Computed values

amorphous InGaZnO4 generated with a cooling rate of 270 K/ps, O atom (bonded to 1 In, 1 Ga and 2 Zn at 1.90 to 2.15 Å), defect-free, melt-quenched sample 6 / HSE06 on r2SCAN geometries (remark: such values missed their lab check; a learned potential made the glass) / C_Q(¹⁷O): 4.36 MHz